First-principles data

Formula & Method & Remark & Result \\
\hline
one W adatom on the Cu(110) surface biaxially compressed by 3% & transition-state theory on r2SCAN+rVV10 & not checked against measurements; the adatom is metastable, as it's lower once it enters or rearranges the surface; the adatom is partly embedded, or the surface buckles under it; the prefactor is assumed, and may be tenfold off; only a scale, as the barrier is under 3 kT & site-exchange rate per path with a top-layer atom, 400 °C 5.7e+11 s⁻¹ \\
lone Si ad-atom on Al(110) & transition-state theory on RPBE with r2SCAN+rVV10's prefactor & the same calculation in r2SCAN+rVV10 missed its lab check on barriers; the prefactor is assumed, and may be tenfold off & site-exchange rate per path with a top-layer atom, 25 °C 0.076 s⁻¹; site-exchange rate per path with a top-layer atom, 100 °C 44 s⁻¹; site-exchange rate per path with a top-layer atom, 250 °C 62000 s⁻¹; site-exchange rate per path with a top-layer atom, 400 °C 3.4e+06 s⁻¹ \\